Computed values

Formula  Symmetry  Method  Result
Co3H  P63/mmc  r2SCAN, for its lowest face  surface energy 1.37 J m⁻²; work function Φ 4.78 eV
Cs2CoO3  Cmce  r2SCAN+U, for its lowest face  surface energy 0.14 J m⁻²; ionisation energy (IE) for this crystal face 3.31 eV